First-principles data

crystal & system & method & remark & result \\
\hline
Ru(0001)-(2×2) with 0.25 ML of O in hcp sites & C atom (in C7H9; bonded to H and 2 C, and to Ru of the surface; C-C 1.43 to 1.45 Å, C-surface Ru 2.23 Å; one of 3 alike) of the adsorbed product of the step Ru(EtCp)2 → Ru(EtCp)* + EtCp*, surface coverage 0.99 nm⁻² & r2SCAN ΔSCF on r2SCAN+rVV10 geometries & not checked against measurements; the product may have lower forms & C 1s binding energy shift relative to C bonded to H, 2 C and Ru in gas-phase Ru(EtCp)2 (1.43, 1.43 and 2.18 Å from its heavy neighbors), with the adsorbate-free surface's work function added -0.46 eV; initial-state part of the C 1s shift (relative to C bonded to H, 2 C and Ru in gaseous Ru(EtCp)2, 1.43, 1.43 and 2.18 Å from its heavy neighbours, after adding the adsorbate-free surface's work function) 1.87 eV; final-state (screening) part of the C 1s shift (relative to C bonded to H, 2 C and Ru in gaseous Ru(EtCp)2, 1.43, 1.43 and 2.18 Å from its heavy neighbours, after adding the adsorbate-free surface's work function) -2.33 eV \\
α-cristobalite SiO$_{2}$(101) with 4.9 Q³ silanols/nm² & C atom (in C7H20HfN3; bonded to 2 H, N and C; one of 2 alike) of the adsorbed product of the step O-Hf(NEtMe)3* + MeNH2 → O-Hf(NHMe)(NEtMe)2* + HNEtMe (earlier: Hf(NEtMe)4 binds at O-H and loses NEtMe as HNEtMe), surface coverage 0.61 nm⁻² & PBEsol ΔSCF on r2SCAN+rVV10 geometries & not checked against measurements; the product may have lower forms & C 1s BE shift from C with 2 H, N and C as bonded neighbors in TEMAH vapor -0.20 eV \\